DFT results

hafnium germanate (010) (Cmmm), t_film = 10.0 Å by PBEsol => electron affinity (EA) 6.41 eV
Ga1 Sb1 Se2 Te1 (R3m), 2D form, 2 ML by r2SCAN+D3(BJ) (remark: doubtful) => electron affinity (EA) 5.38 eV